DFT results

1. neutral Ca atom interacting with a neutral Cu atom in vacuum, lowest electronic state identified: scalar-relativistic r²SCAN highest occupied one-electron energy level at an internuclear separation of 1.1 Å -2.77 eV, highest occupied one-electron energy level at an internuclear separation of 1.2 Å -2.75 eV, highest occupied one-electron energy level at an internuclear separation of 1.3 Å -2.70 eV, highest occupied one-electron energy level at an internuclear separation of 1.4 Å -2.63 eV, highest occupied one-electron energy level at an internuclear separation of 1.5 Å -2.53 eV, highest occupied one-electron energy level at an internuclear separation of 1.6 Å -3.07 eV
2. an isolated pair of neutral Nb and Ir atoms, lowest electronic state found: scalar-relativistic r²SCAN highest occupied one-electron energy level at an internuclear separation of 0.8 Å -4.39 eV, highest occupied one-electron energy level at an internuclear separation of 0.9 Å -4.15 eV, highest occupied one-electron energy level at an internuclear separation of 1 Å -4.05 eV, highest occupied one-electron energy level at an internuclear separation of 1.1 Å -3.98 eV, highest occupied one-electron energy level at an internuclear separation of 1.2 Å -3.83 eV, highest occupied one-electron energy level at an internuclear separation of 1.3 Å -3.36 eV
3. an isolated pair of neutral Cl and Fe atoms, lowest electronic state found: scalar-relativistic r²SCAN highest occupied one-electron energy level at an internuclear separation of 1.8 Å -4.42 eV
4. neutral Ti atom interacting with a neutral Y atom in vacuum, lowest electronic state identified: scalar-relativistic r²SCAN highest occupied one-electron energy level at an internuclear separation of 0.25 Å -3.41 eV, highest occupied one-electron energy level at an internuclear separation of 0.3 Å -4.36 eV, highest occupied one-electron energy level at an internuclear separation of 0.35 Å -4.67 eV, highest occupied one-electron energy level at an internuclear separation of 0.4 Å -4.51 eV, highest occupied one-electron energy level at an internuclear separation of 0.45 Å -4.24 eV, highest occupied one-electron energy level at an internuclear separation of 0.5 Å -3.71 eV
5. neutral Sr atom interacting with a neutral Pd atom in vacuum, lowest electronic state identified: scalar-relativistic r²SCAN highest occupied one-electron energy level at an internuclear separation of 2.2 Å -3.75 eV
6. neutral S atom interacting with a neutral W atom in vacuum, lowest electronic state identified: scalar-relativistic r²SCAN highest occupied one-electron energy level at an internuclear separation of 0.6 Å -4.28 eV, highest occupied one-electron energy level at an internuclear separation of 0.7 Å -4.05 eV, highest occupied one-electron energy level at an internuclear separation of 0.8 Å -4.39 eV, highest occupied one-electron energy level at an internuclear separation of 0.9 Å -4.49 eV, highest occupied one-electron energy level at an internuclear separation of 1 Å -4.59 eV, highest occupied one-electron energy level at an internuclear separation of 1.1 Å -3.67 eV
7. an isolated pair of neutral Ge and Tl atoms, lowest electronic state found: scalar-relativistic r²SCAN highest occupied one-electron energy level at an internuclear separation of 1.4 Å -5.26 eV, highest occupied one-electron energy level at an internuclear separation of 1.5 Å -5.12 eV, highest occupied one-electron energy level at an internuclear separation of 1.6 Å -4.98 eV, highest occupied one-electron energy level at an internuclear separation of 1.8 Å -4.73 eV, highest occupied one-electron energy level at an internuclear separation of 2 Å -4.37 eV, highest occupied one-electron energy level at an internuclear separation of 2.2 Å -4.61 eV
8. an isolated pair of neutral B and Sb atoms, lowest electronic state found: scalar-relativistic r²SCAN highest occupied one-electron energy level at an internuclear separation of 1.5 Å -6.60 eV, highest occupied one-electron energy level at an internuclear separation of 1.6 Å -6.36 eV, highest occupied one-electron energy level at an internuclear separation of 1.8 Å -5.88 eV, highest occupied one-electron energy level at an internuclear separation of 2 Å -5.54 eV
9. neutral Co atom interacting with a neutral Mo atom in vacuum, lowest electronic state identified: scalar-relativistic r²SCAN highest occupied one-electron energy level at an internuclear separation of 0.25 Å -3.80 eV, highest occupied one-electron energy level at an internuclear separation of 0.3 Å -4.46 eV, highest occupied one-electron energy level at an internuclear separation of 0.35 Å -4.04 eV, highest occupied one-electron energy level at an internuclear separation of 0.4 Å -3.46 eV, highest occupied one-electron energy level at an internuclear separation of 0.45 Å -3.50 eV, highest occupied one-electron energy level at an internuclear separation of 0.5 Å -3.41 eV
10. neutral Mo atom interacting with a neutral Cs atom in vacuum, lowest electronic state identified: scalar-relativistic r²SCAN highest occupied one-electron energy level at an internuclear separation of 1.4 Å -4.30 eV, highest occupied one-electron energy level at an internuclear separation of 1.5 Å -3.58 eV, highest occupied one-electron energy level at an internuclear separation of 1.6 Å -3.09 eV, highest occupied one-electron energy level at an internuclear separation of 1.8 Å -2.96 eV, highest occupied one-electron energy level at an internuclear separation of 2 Å -2.73 eV, highest occupied one-electron energy level at an internuclear separation of 2.2 Å -3.14 eV
11. neutral Rh atom interacting with a neutral Hg atom in vacuum, lowest electronic state identified: scalar-relativistic r²SCAN highest occupied one-electron energy level at an internuclear separation of 0.4 Å -4.23 eV, highest occupied one-electron energy level at an internuclear separation of 0.45 Å -4.80 eV, highest occupied one-electron energy level at an internuclear separation of 0.5 Å -4.95 eV, highest occupied one-electron energy level at an internuclear separation of 0.6 Å -5.72 eV, highest occupied one-electron energy level at an internuclear separation of 0.7 Å -5.77 eV, highest occupied one-electron energy level at an internuclear separation of 0.8 Å -5.92 eV
12. neutral Zn atom interacting with a neutral Mo atom in vacuum, lowest electronic state identified: scalar-relativistic r²SCAN highest occupied one-electron energy level at an internuclear separation of 1.3 Å -4.19 eV, highest occupied one-electron energy level at an internuclear separation of 1.4 Å -4.10 eV, highest occupied one-electron energy level at an internuclear separation of 1.5 Å -3.94 eV, highest occupied one-electron energy level at an internuclear separation of 1.6 Å -3.69 eV, highest occupied one-electron energy level at an internuclear separation of 1.8 Å -3.89 eV, highest occupied one-electron energy level at an internuclear separation of 2 Å -4.01 eV
13. neutral Rb atom interacting with a neutral Sr atom in vacuum, lowest electronic state identified: scalar-relativistic r²SCAN highest occupied one-electron energy level at an internuclear separation of 3.5 Å -2.42 eV, highest occupied one-electron energy level at an internuclear separation of 3.75 Å -2.42 eV, highest occupied one-electron energy level at an internuclear separation of 4 Å -2.44 eV
14. neutral W atom interacting with a neutral Bi atom in vacuum, lowest electronic state identified: scalar-relativistic r²SCAN highest occupied one-electron energy level at an internuclear separation of 1.6 Å -4.57 eV, highest occupied one-electron energy level at an internuclear separation of 1.8 Å -4.73 eV, highest occupied one-electron energy level at an internuclear separation of 2 Å -5.05 eV, highest occupied one-electron energy level at an internuclear separation of 2.2 Å -4.98 eV, highest occupied one-electron energy level at an internuclear separation of 2.4 Å -4.99 eV
15. neutral Sn atom interacting with a neutral Pb atom in vacuum, lowest electronic state identified: scalar-relativistic r²SCAN highest occupied one-electron energy level at an internuclear separation of 1.5 Å -6.03 eV, highest occupied one-electron energy level at an internuclear separation of 1.6 Å -5.85 eV, highest occupied one-electron energy level at an internuclear separation of 1.8 Å -5.53 eV, highest occupied one-electron energy level at an internuclear separation of 2 Å -5.26 eV, highest occupied one-electron energy level at an internuclear separation of 2.2 Å -4.89 eV, highest occupied one-electron energy level at an internuclear separation of 2.4 Å -4.62 eV
16. neutral Ni atom interacting with a neutral Zn atom in vacuum, lowest electronic state identified: scalar-relativistic r²SCAN highest occupied one-electron energy level at an internuclear separation of 1.2 Å -3.91 eV, highest occupied one-electron energy level at an internuclear separation of 1.3 Å -3.66 eV, highest occupied one-electron energy level at an internuclear separation of 1.4 Å -3.62 eV, highest occupied one-electron energy level at an internuclear separation of 1.5 Å -3.67 eV, highest occupied one-electron energy level at an internuclear separation of 1.6 Å -3.39 eV, highest occupied one-electron energy level at an internuclear separation of 1.8 Å -4.28 eV
17. neutral N atom interacting with a neutral Na atom in vacuum, lowest electronic state identified: scalar-relativistic r²SCAN highest occupied one-electron energy level at an internuclear separation of 0.7 Å -3.15 eV, highest occupied one-electron energy level at an internuclear separation of 0.8 Å -3.62 eV, highest occupied one-electron energy level at an internuclear separation of 0.9 Å -3.99 eV, highest occupied one-electron energy level at an internuclear separation of 1 Å -4.19 eV, highest occupied one-electron energy level at an internuclear separation of 1.1 Å -4.28 eV, highest occupied one-electron energy level at an internuclear separation of 1.2 Å -4.29 eV
18. neutral Ge atom interacting with a neutral Br atom in vacuum, lowest electronic state identified: scalar-relativistic r²SCAN highest occupied one-electron energy level at an internuclear separation of 0.6 Å -3.40 eV, highest occupied one-electron energy level at an internuclear separation of 0.7 Å -2.30 eV, highest occupied one-electron energy level at an internuclear separation of 0.8 Å -2.23 eV, highest occupied one-electron energy level at an internuclear separation of 0.9 Å -2.24 eV, highest occupied one-electron energy level at an internuclear separation of 1 Å -2.30 eV, highest occupied one-electron energy level at an internuclear separation of 1.1 Å -2.38 eV
19. neutral Na atom interacting with a neutral Rh atom in vacuum, lowest electronic state identified: scalar-relativistic r²SCAN highest occupied one-electron energy level at an internuclear separation of 0.2 Å -3.74 eV, highest occupied one-electron energy level at an internuclear separation of 0.25 Å -3.57 eV, highest occupied one-electron energy level at an internuclear separation of 0.3 Å -3.78 eV, highest occupied one-electron energy level at an internuclear separation of 0.35 Å -3.94 eV, highest occupied one-electron energy level at an internuclear separation of 0.4 Å -4.17 eV, highest occupied one-electron energy level at an internuclear separation of 0.45 Å -5.94 eV
20. neutral Fe atom interacting with a neutral Ta atom in vacuum, lowest electronic state identified: scalar-relativistic r²SCAN highest occupied one-electron energy level at an internuclear separation of 0.7 Å -3.70 eV, highest occupied one-electron energy level at an internuclear separation of 0.8 Å -3.59 eV, highest occupied one-electron energy level at an internuclear separation of 0.9 Å -3.47 eV, highest occupied one-electron energy level at an internuclear separation of 1 Å -3.44 eV, highest occupied one-electron energy level at an internuclear separation of 1.1 Å -3.38 eV, highest occupied one-electron energy level at an internuclear separation of 1.2 Å -3.28 eV
21. neutral Tc atom interacting with a neutral Sn atom in vacuum, lowest electronic state identified: scalar-relativistic r²SCAN highest occupied one-electron energy level at an internuclear separation of 0.8 Å -4.72 eV, highest occupied one-electron energy level at an internuclear separation of 0.9 Å -4.89 eV, highest occupied one-electron energy level at an internuclear separation of 1 Å -4.77 eV, highest occupied one-electron energy level at an internuclear separation of 1.1 Å -4.46 eV, highest occupied one-electron energy level at an internuclear separation of 1.2 Å -4.25 eV, highest occupied one-electron energy level at an internuclear separation of 1.3 Å -4.15 eV
22. neutral He atom interacting with a neutral Rh atom in vacuum, lowest electronic state identified: scalar-relativistic r²SCAN highest occupied one-electron energy level at an internuclear separation of 0.3 Å -4.93 eV, highest occupied one-electron energy level at an internuclear separation of 0.35 Å -5.02 eV, highest occupied one-electron energy level at an internuclear separation of 0.4 Å -4.81 eV, highest occupied one-electron energy level at an internuclear separation of 0.45 Å -4.61 eV, highest occupied one-electron energy level at an internuclear separation of 0.5 Å -4.47 eV, highest occupied one-electron energy level at an internuclear separation of 0.6 Å -4.29 eV
23. neutral Co atom interacting with a neutral Tl atom in vacuum, lowest electronic state identified: scalar-relativistic r²SCAN highest occupied one-electron energy level at an internuclear separation of 1.4 Å -4.18 eV, highest occupied one-electron energy level at an internuclear separation of 1.5 Å -3.56 eV, highest occupied one-electron energy level at an internuclear separation of 1.6 Å -4.16 eV, highest occupied one-electron energy level at an internuclear separation of 1.8 Å -4.08 eV, highest occupied one-electron energy level at an internuclear separation of 2 Å -4.19 eV, highest occupied one-electron energy level at an internuclear separation of 2.2 Å -4.25 eV
24. an isolated pair of neutral Se and Cd atoms, lowest electronic state found: scalar-relativistic r²SCAN highest occupied one-electron energy level at an internuclear separation of 0.7 Å -2.78 eV, highest occupied one-electron energy level at an internuclear separation of 0.8 Å -3.77 eV, highest occupied one-electron energy level at an internuclear separation of 0.9 Å -6.11 eV, highest occupied one-electron energy level at an internuclear separation of 1 Å -6.78 eV, highest occupied one-electron energy level at an internuclear separation of 1.1 Å -7.10 eV, highest occupied one-electron energy level at an internuclear separation of 1.2 Å -6.91 eV